## clean β-Si3N4(0001) surface, surface N atom (bonded to 2 Si, and to Ru of the adsorbate; 0.2 Å below the adsorbate-free surface's top heavy atom) beside intact adsorbed Ru(EtCp)2, 0.67 nm⁻² coverage
r2SCAN+rVV10 results
remark: the surface is metastable, as it has a lower form; partly dissociated, with a bond stretched by over 18%
shortest N–Si bond length: 1.63 Å
longest N–Si bond length: 1.75 Å
N(surface)-Ru(adsorbate) bond distance: 2.18 Å